Task: estimate the transition-state theory on rev-vdW-DF2//r2SCAN+rVV10 result for the reaction [C2H3O2]* + Ru(acac)2(CO)2 → [C2H3O2]Ru(acac)2(CO)* + CO (Ru(acac)2(CO)2 = bis(acetylacetonato)dicarbonylruthenium) at a full inhibitor layer of acetic acid (bound by AcOH + OH* → C2H3O2* + H2O; 3.4 per nm²) on a-SiO2 slab with 4.1 surface OH per nm² (1.45 nm² slab cell, gas phase at 10 Pa) (remark: not checked against measurements; an unconfirmed saddle; crowded by its periodic images; one patch of a glass that a learned potential made; the slab has a lower form; with estimated vibrations).
Answer: log10 of the rate constant of the reaction from the adsorbed state in s⁻¹ (250 °C) -11.0